Simulation summary

Within rVV10, monoclinic C₁₀H₈As₃O₆Nb in C2 is found to have a formation energy of -0.3 eV/atom.
KNa4Cl5 in Immm was studied in vdW-DF-cx, where its formation energy equals -2.1 eV/atom.